Calculated properties

monoclinic Ti₂Ta₂Mo₃ (C2/m) by r²SCAN => mean atomic volume 16 Å³/atom